According to r2SCAN+U, CaCuO2 [P4/mmm] has a ρ_calc of 4.82 g/cm3.

According to r2SCAN, CuNbO4 [P2/c, no. 13] has a ρ_calc of 5.80 g/cm3, a signed distance to the hull of all other phases (positive above) of 73 meV/atom and an E_coh of 5.49 eV/atom.